At the HSEsol level, AlGa<sub>3</sub>P<sub>2</sub>Sb<sub>2</sub> in No. 156 shows a D(E) averaged from about 0.4 eV below to about 0.4 eV above E<sub>F</sub> of 0.031 states/eV per atom. According to DFT (r2SCAN), O substituting for N (next to 3 Sc and 3 Ti) in Ti<sub>5</sub>Sc<sub>3</sub>N<sub>8</sub> in No. 166 (6.25% O-doped) has a D(E) averaged from about 0.4 eV below to about 0.4 eV above E<sub>F</sub> of 0.370 states/eV per atom. At the SCAN level, Sb substituting for Bi in CuAu-type BiLi (1 out of 16) shows a D(E) averaged from about 0.4 eV below to about 0.4 eV above E<sub>F</sub> of 0.321 states/eV per atom. According to r2SCAN+SOC, a neutral Pd vacancy in Sc3Pd2In3 in P-62m (24-atom cell) has a D(E) averaged from about 0.4 eV below to about 0.4 eV above E<sub>F</sub> of 0.597 states/eV per atom. At the DFT (PBEsol) level, neutral H in an interstitial position in Cr<sub>3</sub>As in No. 223 (calculated in a cell of 32 atoms) shows a D(E) averaged from about 0.4 eV below to about 0.4 eV above E<sub>F</sub> of 0.880 states/eV per atom. According to mBEEF, Au<sub>3</sub>PdLa<sub>2</sub>Ge<sub>4</sub> in No. 21 has a D(E) averaged from about 0.4 eV below to about 0.4 eV above E<sub>F</sub> of 0.390 states/eV per atom. At the r2SCAN+D3(BJ)-ATM level, MoHfN in No. 129 shows a D(E) averaged from about 0.4 eV below to about 0.4 eV above E<sub>F</sub> of 0.384 states/eV per atom. At the DFT (PBEsol) level, GaFe<sub>6</sub>V in No. 123 (remark: doubtful) shows a D(E) averaged from about 0.4 eV below to about 0.4 eV above E<sub>F</sub> of 0.901 states/eV per atom, a spin polarization ratio near the Fermi energy of -4.60 % and a maximum atom-resolved spin moment of 2.400 μB. According to DFT (PBEsol), the neutral Li vacancy in LaLiGe<sub>2</sub> in No. 62 (calculated in a cell of 32 atoms) has a D(E) averaged from about 0.4 eV below to about 0.4 eV above E<sub>F</sub> of 0.288 states/eV per atom. At the DFT (PBEsol) level, neutral interstitial P in Ti<sub>4</sub>P<sub>3</sub> in No. 220 (calculated in a cell of 28 atoms) shows a D(E) averaged from about 0.4 eV below to about 0.4 eV above E<sub>F</sub> of 0.657 states/eV per atom. At the DFT (r2SCAN) level, P substituting for S (next to 1 Cu and 3 Rh) in Cu<sub>3</sub>Rh<sub>3</sub>S<sub>8</sub> in No. 166 (12.5% P-doped) shows a D(E) averaged from about 0.4 eV below to about 0.4 eV above E<sub>F</sub> of 0.656 states/eV per atom. According to optB88-vdW, Mo substituting for Nb in Ni<sub>5</sub>Nb in No. 216 (1 out of 4) has a D(E) averaged from about 0.4 eV below to about 0.4 eV above E<sub>F</sub> of 0.896 states/eV per atom. At the SCAN level, Ir substituting for Pt in Al<sub>5</sub>Pt in No. 140 (1 out of 4) (remark: doubtful) shows a D(E) averaged from about 0.4 eV below to about 0.4 eV above E<sub>F</sub> of 0.261 states/eV per atom. According to vdW-DF2, Si substituting for Sb in AgAu<sub>5</sub>Sb in No. 123 (1 out of 4) (remark: doubtful) has a D(E) averaged from about 0.4 eV below to about 0.4 eV above E<sub>F</sub> of 0.326 states/eV per atom. According to DFT (r2SCAN), Pb substituting for Pt in TiWCoPt in Pmmm (1 in 8) has a D(E) averaged from about 0.4 eV below to about 0.4 eV above E<sub>F</sub> of 0.803 states/eV per atom. At the HSEsol level, Ba3SrMg8 in P3m1 shows a D(E) averaged from about 0.4 eV below to about 0.4 eV above E<sub>F</sub> of 0.670 states/eV per atom. At the AM05 level, Ca2PdAl3 in R-3m shows a D(E) averaged from about 0.4 eV below to about 0.4 eV above E<sub>F</sub> of 0.490 states/eV per atom. At the vdW-DF3-opt2 level, a neutral Pd interstitial in BaMgPdZn in R3m (32-atom cell) shows a D(E) averaged from about 0.4 eV below to about 0.4 eV above E<sub>F</sub> of 0.535 states/eV per atom. According to HSE12, a neutral Si interstitial in Pt7ZnSi2 in I4/mmm (30-atom cell) has a D(E) averaged from about 0.4 eV below to about 0.4 eV above E<sub>F</sub> of 0.246 states/eV per atom. According to DFT (r2SCAN), rock-salt InTe (remark: doubtful: the k-mesh, or the interpolation on it, may be too coarse) has a D(E) averaged from about 0.4 eV below to about 0.4 eV above E<sub>F</sub> of 0.449 states/eV per atom. At the hybrid DFT (HSE06) level, a neutral Ga antisite on the Y site in Ga<sub>12</sub>PdY<sub>4</sub> in No. 229 (calculated in a cell of 34 atoms) shows a D(E) averaged from about 0.4 eV below to about 0.4 eV above E<sub>F</sub> of 0.256 states/eV per atom. According to DFT (PBEsol), Ru substituting for Rh in PdRh<sub>2</sub> in No. 139 (1 out of 18) has a D(E) averaged from about 0.4 eV below to about 0.4 eV above E<sub>F</sub> of 1.544 states/eV per atom. According to HSEsol, a neutral Ta-on-Pt antisite in Ta4Pt in I4/m (25-atom cell) has a D(E) averaged from about 0.4 eV below to about 0.4 eV above E<sub>F</sub> of 0.612 states/eV per atom. At the SOGGA level, AlSc<sub>4</sub>N<sub>3</sub> in No. 194 shows a D(E) averaged from about 0.4 eV below to about 0.4 eV above E<sub>F</sub> of 0.279 states/eV per atom. At the v2-sregTM level, the neutral Al vacancy (site 1 of 2) in Al<sub>2</sub>InZr in No. 119 (calculated in a cell of 36 atoms) shows a D(E) averaged from about 0.4 eV below to about 0.4 eV above E<sub>F</sub> of 0.455 states/eV per atom. At the N12 level, the neutral Ag vacancy (next to 8 Ag and 4 Al) in AlAg<sub>3</sub> in No. 15 (calculated in a cell of 32 atoms) shows a D(E) averaged from about 0.4 eV below to about 0.4 eV above E<sub>F</sub> of 0.304 states/eV per atom. At the hybrid DFT (HSE06) level, Ta<sub>3</sub>Sc<sub>2</sub>C<sub>4</sub> in No. 12 shows a D(E) averaged from about 0.4 eV below to about 0.4 eV above E<sub>F</sub> of 0.242 states/eV per atom. According to DFT (PBEsol), AlCo<sub>2</sub>Si<sub>2</sub> in No. 12 has a D(E) averaged from about 0.4 eV below to about 0.4 eV above E<sub>F</sub> of 0.333 states/eV per atom. According to hybrid DFT (HSE06), the neutral Ga vacancy in Ga<sub>3</sub>Pd<sub>2</sub>Ca<sub>3</sub>Ge in No. 157 (calculated in a cell of 27 atoms) has a D(E) averaged from about 0.4 eV below to about 0.4 eV above E<sub>F</sub> of 0.323 states/eV per atom. At the DFT (LDA) level, MgYIr4 in F-43m shows a D(E) averaged from about 0.4 eV below to about 0.4 eV above E<sub>F</sub> of 0.821 states/eV per atom. At the DFT (LDA) level, Ag substituting for Ni in Ni2B in I4/mcm (1 in 16) shows a D(E) averaged from about 0.4 eV below to about 0.4 eV above E<sub>F</sub> of 0.610 states/eV per atom. According to revTPSS, Ni<sub>7</sub>Ge in No. 187 has a D(E) averaged from about 0.4 eV below to about 0.4 eV above E<sub>F</sub> of 1.323 states/eV per atom, a spin polarization ratio near the Fermi energy of -45.27 % and a maximum atom-resolved spin moment of 0.588 μB.